When Mg3Pd2Ag3 (P-62m) is calculated with PET-OMat-S (machine-learned potential), the bulk modulus is 76 GPa.
When MgScAu2 (P63/mmc) is calculated with PBEsol, the bulk modulus is 106 GPa.
We ran PET-OMAD-S (machine-learned potential) on BaMgAl2Si (Imm2) and found that its bulk modulus is 49 GPa.
We ran PET-OMat-S (machine-learned potential) on Sc3Hf5P8 (R-3m) and found that its bulk modulus is 124 GPa.
When Fe2PdMnCo5 (Cm) is calculated with PET-OMat-S (machine-learned potential), the bulk modulus is 98 GPa.
When MgCd2Zn2S5 (Imm2) is calculated with PET-OMAD-S (machine-learned potential), the bulk modulus is 65 GPa.
We ran PBEsol on Nb2W3Mo4 (P-3m1) and found that its bulk modulus is 273 GPa.
We ran PBEsol on TiVCrMn (P4mm) and found that its bulk modulus is 216 GPa.
We ran PET-OMat-S (machine-learned potential) on Mn3Ni2 (P4/mmm) and found that its bulk modulus is 127 GPa.
When Zr2TiGe2 (P4/mbm) is calculated with PBEsol, the bulk modulus is 139 GPa.
When Ga2Al10AsP7Sb4 (Cm) is calculated with PET-MAD-S 1.6 (machine-learned potential), the bulk modulus is 67 GPa.
We ran PET-OMat-S (machine-learned potential) on MoPd2Ge3 (Pmc21) and found that its bulk modulus is 143 GPa.
We ran r2SCAN on Ti2TaSi5Ge (P1) and found that its bulk modulus is 161 GPa.
When Hf2TiMo9 (Immm) is calculated with PET-MAD-S 1.6 (machine-learned potential), the bulk modulus is 181 GPa.
When Zr2MoO6 (C2/m) is calculated with MACE-MPA-0+D3(BJ) (machine-learned potential), the bulk modulus is 200 GPa.
We ran SevenNet-l3i5 (machine-learned potential) on Mg2Pd5Au5 (C2/m) and found that its bulk modulus is 128 GPa.
When La6RhCo2 (P-31m) is calculated with PET-OMat-S (machine-learned potential), the bulk modulus is 22 GPa.
We ran PBEsol on Ti2CoPd (P4/mmm) and found that its bulk modulus is 178 GPa.
We ran MACE-MPA-0 (machine-learned potential) on CaCr2B6 (Immm) and found that its bulk modulus is 231 GPa.
When Cs3Ag3As2 (R-3m) is calculated with r2SCAN, the bulk modulus is 21 GPa.
We ran PET-OMAD-S (machine-learned potential) on Ga5P2As2Sb (Cm) and found that its bulk modulus is 65 GPa.
We ran PBEsol on ZrTi3V6Ir2 (R3m) and found that its bulk modulus is 198 GPa.
We ran MACE-MPA-0 (machine-learned potential) on Zn4Ga6Al5In (C2/m) and found that its bulk modulus is 60 GPa.
When RbSr2BiO5 (Immm) is calculated with PBEsol, the bulk modulus is 85 GPa.